Calculated properties

Within r2SCAN+rVV10 shifted to the HSE06 gap, KLiPaTe3 [Cmcm] is found to have a long-wavelength refractive index of 2.38, an ε_∞ of 5.65, a RI at 589 nm of 2.53, an optical birefringence (λ → ∞) of 0.184, a birefringence value (Δn) at λ = 589 nm of 0.240 and a threshold energy for direct absorption of 1 per micrometer of 2.56 eV. K3Zn2FeF9 [C2/m] was studied in r2SCAN+U shifted to the HSE06 gap, where its long-wavelength refractive index equals 1.50, its ε_∞ equals 2.25, its RI at 589 nm equals 1.51, its optical birefringence (λ → ∞) equals 0.004, its birefringence value (Δn) at λ = 589 nm equals 0.004 and its Abbe value equals 75. Within r2SCAN+U shifted to the HSE06 gap, CaF5Fe [#15] is found to have a long-wavelength refractive index of 1.47, an ε_∞ of 2.17, a RI at 589 nm of 1.49, an optical birefringence (λ → ∞) of 0.038, a birefringence value (Δn) at λ = 589 nm of 0.042 and an Abbe value of 47. Cl6FeScTl [#5] was studied in r2SCAN+U+rVV10 shifted to the HSE06 gap, where its long-wavelength refractive index equals 1.86, its ε_∞ equals 3.45, its RI at 589 nm equals 1.91, its optical birefringence (λ → ∞) equals 0.017, its birefringence value (Δn) at λ = 589 nm equals 0.020 and its Abbe value equals 24. AuGeSc [#216] was studied in r2SCAN shifted to the HSE06 gap, where its long-wavelength refractive index equals 4.23, its ε_∞ equals 17.9, its RI at 589 nm equals 5.43, its threshold energy for direct absorption of 1 per micrometer equals 1.27 eV, its calculated absorption onset relative to the band gap equals 0.77 eV and its threshold energy for direct absorption of 10 per micrometer equals 1.51 eV. Within r2SCAN shifted to the HSE06 gap, NaSr2IrO6 [P21/c] is found to have a long-wavelength refractive index of 3.26, an ε_∞ of 10.7, a RI at 589 nm of 2.14, an optical birefringence (λ → ∞) of 0.932, a birefringence value (Δn) at λ = 589 nm of 1.376 and a threshold energy for direct absorption of 1 per micrometer of 1.28 eV. Br5FeNaTl [#15] was studied in r2SCAN+U+rVV10 shifted to the HSE06 gap, where its long-wavelength refractive index equals 1.95, its ε_∞ equals 3.79, its RI at 589 nm equals 2.12, its optical birefringence (λ → ∞) equals 0.068, its birefringence value (Δn) at λ = 589 nm equals 0.110 and its threshold energy for direct absorption of 1 per micrometer equals 2.52 eV. Within r2SCAN shifted to the HSE06 gap, Bi3GaO6 [#14] is found to have a long-wavelength refractive index of 2.51, an ε_∞ of 6.32, a RI at 589 nm of 2.66, an optical birefringence (λ → ∞) of 0.027, a birefringence value (Δn) at λ = 589 nm of 0.033 and an Abbe value of 13.